1. dehydrated amorphous SiO₂ surface exposing strained silicon atoms and bearing 1.4 free OH groups per square nanometer, O atom (in C6H15O3Si; bonded to C and Si; accepting an H bond from O) of reacted Si(OEt)4 (split into C6H15O3Si (on O) and C2H5O (on Si)), coverage 0.69 per nm²: r2SCAN ΔSCF on r2SCAN+rVV10 geometries (remark: its lab check passed, but had no case like this; one small patch, and a learned potential made the glass; the surface is metastable, as it has a lower form; other products may be lower) O 1s core-electron binding energy (CEBE) from the adsorbate-free substrate's vacuum level on a scale anchored to one measured line 538.18 eV, E_B(O 1s) − E_B(substrate O 1s) 0.01 eV, O 1s XPS shift due to initial-state effects, measured from the substrate's own peak 0.16 eV, final-state (screening) contribution to the O 1s binding energy shift from the substrate line -0.15 eV